## Ru monomer on Cu(100) with a quarter of the first-layer atoms replaced by Ti
DFT-PBEsol results
remark: the same calculation in r2SCAN+rVV10 missed its lab check on metal adatoms; the adatom is metastable, as it's lower once it enters or rearranges the surface; the added element's arrangement is assumed
adsorption energy from the free atom (negative if bound): -6.799 eV

## a single Pd adatom on W(211)
RPBE results
remark: the same calculation in r2SCAN+rVV10 missed its lab check on metal adatoms
adsorption energy from the free atom (negative if bound): -4.136 eV

## Co monomer on a monolayer of W strained pseudomorphically to Ru(0001)
DFT-PBEsol results
remark: the same calculation in r2SCAN+rVV10 missed its lab check on metal adatoms; functionals disagree on its spin; the added element's arrangement is assumed
adsorption energy from the free atom (negative if bound): -5.549 eV

## Ru monomer on a monolayer of Pd strained pseudomorphically to Mo(110)
r2SCAN+rVV10 results
remark: this method missed its lab check on metal adatoms; the added element's arrangement is assumed
adsorption energy from the free atom (negative if bound): -3.585 eV

## Cu monomer on Ta(110) with a quarter of the first-layer atoms replaced by W
DFT-PBEsol results
remark: the same calculation in r2SCAN+rVV10 missed its lab check on metal adatoms; the added element's arrangement is assumed
adsorption energy from the free atom (negative if bound): -4.043 eV